{"compound": "Fe₄InAgO₈", "space_group": "F4̄3m, no. 216", "method": "PBEsol", "remark": "not the ground state; doubtful", "total magnetic moment per atom [Bohr magnetons per atom]": 1.25}
{"compound": "hexagonal dipraseodymium trioxide", "system": "+2% biaxial strain in the (10-10) plane", "method": "PBE", "total magnetic moment per atom [Bohr magnetons per atom]": 0.80}